Calculated properties

Q: What does DFT (r2SCAN) give for a (010) slab of HfTiNi₂ intermetallic (P2₁/m, No. 11) (d_slab = 5.9 Å)?
A: The calculated band gap is 0.00 eV.

Task: estimate the optB88-vdW result for a (100) slab of magnesium cadmium telluride (MgCdTe₂) (Pmn2₁, No. 31) (d_slab = 11.4 Å).
Answer: calculated band gap 1.96 eV